Calculated properties

lead(II) titanate (PbTiO3) (P2_1/m, No. 11), neutral Pb vacancy, 30-atom host supercell by HSE06 → mean outward displacement of first-shell atoms from the defect site 0.202 Å, greatest distance moved by any host atom 0.792 Å
MgPdAu6 (Fmmm) by vdW-DF-C09 → N(E) within ~0.4 eV of EF 0.321 states/eV per atom
Zn2GaPN4 (100) (I-4, No. 82), thickness t = 11.1 Å by LDA (remark: doubtful: it includes the strain energy of another functional's geometry) → surface formation energy 3.04 J m⁻²
YSc6N7 (Immm, No. 71), C-on-N substitution (site 2 of 4), 7.14% C-doped by r2SCAN → calculated E_gap (HOMO-LUMO) 0.000 eV
TaSiTe (P4/nmm), sheet, 2 layers by optB88-vdW → N(E) within ~0.2 eV of EF 0.419 states/eV per atom
Pt4NiAg (101) (P4/mmm, No. 123), thickness t = 10.7 Å by r2SCAN+rVV10 → total magnetic moment per atom 0.30 Bohr magnetons per atom
2H-silver aluminium oxide, Nb-on-Al substitution, site fraction 1/8 by PBEsol → substitutional energy 3.26 eV
ordered Hf0.5Zr0.5GeAs (P4mm, No. 99), Sb-on-As substitution (5-fold site), site fraction 1/8 by optB88-vdW (remark: doubtful: it includes the strain energy of another functional's geometry) → substitutional energy 0.72 eV
La8As3P3N (R-3m, No. 166), neutral As vacancy, pure-element reservoirs, 30-atom supercell by HSE06 (remark: doubtful: it includes the strain energy of another functional's geometry) → E_form 3.36 eV
Sr2Pd4P3 (100) (I-4m2, No. 119), thickness t = 4.2 Å by HLE17 → work function 4.17 eV
ZrNiCuAl (P-3m1) by HSE06 → N(E) within ~0.4 eV of EF 0.398 states/eV per atom
LaPdBi2 (P4/nmm), (100) surface, 9.3 Å film by SCAN+rVV10 (remark: doubtful: it includes the strain energy of another functional's geometry) → surface formation energy 0.91 J m⁻²
Y2ScZn (P4mm, No. 99), Lu-on-Y substitution (next to 1 Sc, 8 Y and 4 Zn), site fraction 1/16 by r2SCAN+SOC → N(E) within ~0.4 eV of EF 1.164 states/eV per atom
Hf3Zr3AuSb2 (P31m, No. 157), As-on-Sb substitution, site fraction 1/6 by r2SCAN → a 7.703 Å, lattice parameter c 3.778 Å, doped-site bond distance d_avg, averaged over the 9 nearest neighbours 2.914 Å, change in cell volume per atom -1.314 %
ordered Sn0.0625Ge0.0625Si0.875 (Cm, No. 8), neutral Cu interstitial, pure-element reservoirs, 48-atom supercell by r2SCAN+rVV10 (remark: doubtful: it includes the strain energy of another functional's geometry) → E_form 1.53 eV
SnZnS2 (Cm, No. 8), 2D form, number of layers: 1 by PET-OMAD-S+D3(BJ) (machine-learned potential) → E_f -0.38 eV per atom